Simulation summary

1. BeZnS2 (P-4m2, #115): GW (G0W0@PBEsol) calculated band gap 4.24 eV